DFT results

When CsThTe2Br in P21/m is calculated with r2SCAN+rVV10 shifted to the HSE06 gap, the refractive index at long wavelengths is 2.31, the electronic permittivity is 5.35, the refractive index at 589 nm is 2.57, the birefringence at long wavelengths is 0.301, the birefringence at 589 nm is 0.508 and the onset of direct absorption at 1 per μm is 2.39 eV. We ran r2SCAN+rVV10 shifted to the HSE06 gap on BaHfSe2S in P4/mmm, No. 123 and found that its refractive index at long wavelengths is 2.94, its electronic permittivity is 8.63, its refractive index at 589 nm is 3.58, its birefringence at long wavelengths is 0.005, its birefringence at 589 nm is 0.066 and its onset of direct absorption at 1 per μm is 1.53 eV.